PdCo(100) slab (Pmmn, #59), 7.9 Å thick film
functional: PBEsol
density of states N(E) averaged over approximately EF ± 0.2 eV: 1.097 states/eV per atom
spin polarisation of the electronic states near the Fermi level: -73.99 %
largest on-site spin moment: 2.046 μ_B

ferrite (Fe), (110) face, 10.0 Å thick film
functional: PBE
density of states N(E) averaged over approximately EF ± 0.2 eV: 1.108 states/eV per atom
largest on-site spin moment: 2.640 μ_B

orthorhombic PtSi(010) slab, 3.6 Å thick film
functional: PBE
density of states N(E) averaged over approximately EF ± 0.2 eV: 0.587 states/eV per atom

CoRh(10-10) slab (P63/mmc, #194), 9.2 Å thick film
functional: PBE
density of states N(E) averaged over approximately EF ± 0.2 eV: 1.341 states/eV per atom
spin polarisation of the electronic states near the Fermi level: -25.32 %
largest on-site spin moment: 1.911 μ_B